Computed values

HfO2 (space group Pca21), Al on Hf's site next to F on O's site, charge +1, spin 1/2, on the O site with 3 Hf at a mean 2.10 Å, about C1 symmetry, nucleus: Hf with 7 O at 2.08 to 2.24 Å, 3.6 Å from the atom with the most spin
functional: DD-PBE0 on HSE06 geometries
remark: a lower, rearranged state exists; the electron may be partly the host's own; the isotropic part lacks core polarization
isotropic hyperfine coupling constant of ¹⁷⁷Hf: -9.26 MHz
¹⁷⁷Hf dipolar HFC A_dip (A∥ = A_iso + 2A_dip): 0.28 MHz